| Compound | System | Functional | Remark | Vertical charge transition level above the Si VBM (charge +1 → 0) [eV] | Reorganization energy in the final charge state, q = +1 → 0 [eV] | ΔQ (+1/0) [amu^½ Å] |
|---|---|---|---|---|---|---|
| Si vacancy defect near the (001) Si/Si4O5N2 interface | 0.6 Å from interface 2 into the Si, bonds to 2 O and 2 Si | DFT-HSE06 | one site in one model; one charge is only metastable; includes a wider rearrangement of the stack; the carrier is trapped on other atoms nearby; this method missed its lab check; includes rebonding | 0.74 | 1.24 | 20.7 |